Within rev-vdW-DF2, cubic niobium-tin is found to have a density of states within about 0.4 eV of the Fermi energy of 1.186 states/eV per atom.

tetragonal Nb4N3 was studied in r2SCAN-L, where its density of states within about 0.4 eV of the Fermi energy equals 0.403 states/eV per atom.

Within MS-PBEl, Pt substituting for Si in FeSi2 (space group P4/mmm) (1 in 16) is found to have a density of states within about 0.4 eV of the Fermi energy of 0.277 states/eV per atom.

A Vac_Sn^0 center (site 1 of 2) in tetragonal MgIn12Sn3 (space group P4/mmm) (32-site supercell) was studied in LDA, where its density of states within about 0.4 eV of the Fermi energy equals 0.445 states/eV per atom.